At the DFT-r2SCAN level, Re substituting for Sn in CaSnO3 (R-3) (1 in 8) shows a cell parameter a of 5.499 angstrom, a c-axis length of 15.26 angstrom, an average distance from the impurity site to the 6 nearest atoms of 2.046 angstrom and a relative change in volume per atom of -0.398 %.
At the GAM level, substitutional selenium on the tellurium site (6-fold site) in monoclinic AgBaBiTe3 (P21/m, no. 11) (16.7% Se doping) shows a calculated largest spacing between adjacent energy levels near the Fermi level of 1.088 eV and a calculated HOMO-LUMO gap of 1.088 eV.
According to MACE-MPA-0 (machine-learned potential), neutral cobalt on the nickel site in tetragonal CoFeNi4S8 (I-4m2, no. 119) (28-atom supercell, elemental reference states) has a formation energy E_f of -0.2 eV.
According to DFT-r2SCAN, substitutional mercury on the gallium site (next to 3 As and 1 Se) in orthorhombic As3Ga5Se3 (Pmm2, no. 25) (1 of 30 replaced) has a cell parameter a of 3.941 angstrom, a lattice parameter b of 11.87 angstrom, a c-axis length of 5.689 angstrom, an average distance from the impurity site to the 4 nearest atoms of 2.595 angstrom and a relative change in volume per atom of 0.550 %.
According to r2SCAN+SOC, Li substituting for Mg (14-fold site) in BaMg6Sn2 (P4/mmm) (1 in 24) has an electronic DOS in a window of about ±0.4 eV centered on the Fermi energy of 0.294 states/eV per atom.
At the DFT-HSE06 level, O substituting for F (6-fold site) in CsNa2F3 (Immm) (1 in 15) shows a substitution energy of 4.1 eV.
At the DFT (LDA) level, the rhombohedral As3Cd4Na (11-20) surface (R-3m, no. 166) (4.4 Å thick film) shows an ionization potential (IP) of 4.6 eV.
At the DFT-HSE06 level, the tetragonal Cu2La2Mg (101) surface (P4/mbm, no. 127) (7.0 Å thick film) shows an electronic DOS in a window of about ±0.2 eV centered on the Fermi energy of 0.692 states/eV per atom.
According to DFT-r2SCAN, the tetragonal O2Sc2Sn (100) surface (I4/mmm, no. 139) (3.6 Å thick film) has a γ_surf of 0.9 J/m2.
According to DFT-PBEsol, tetragonal CoHf2Ta2Zr (I-4m2, no. 119) (remark: doubtful) has a maximum local spin moment of 0.252 Bohr magnetons.
According to DFT-HSE06, substitutional nickel on the silicon site (4-fold site) in tetragonal Pt2ScSi2 (P4/nmm, no. 129) (1 of 16 replaced) has an electronic DOS in a window of about ±0.4 eV centered on the Fermi energy of 0.371 states/eV per atom.
At the DFT-PBEsol level, orthorhombic CGe2Si (Pmn21, no. 31) shows an electronic DOS in a window of about ±0.4 eV centered on the Fermi energy of 0.070 states/eV per atom and an energy relative to the composition-weighted average of CSi3 and CGe3 in their Pmmn forms of 3.397 meV/atom.
At the DFT-HSE06 level, the (100) surface of V3W3Mo (P-1) (9.2 Å film) (remark: doubtful: it includes the strain energy of another functional's geometry) shows a γ_surf of 3.6 J/m2.
According to DFT-HSE06, the trigonal Ba2S3Sr (10-10) surface (P-3m1, no. 164) (15.2 Å thick film) has a γ_surf of 0.9 J/m2.
According to AM05, a neutral Mn vacancy in Hf2MnIr (Fm-3m) (32-atom cell) has an electronic DOS in a window of about ±0.4 eV centered on the Fermi energy of 0.397 states/eV per atom.
At the v2-sregTM level, the orthorhombic GeMo3Si5 (110) surface (Imm2, no. 44) (12.2 Å thick film) shows a work function of 4.6 eV.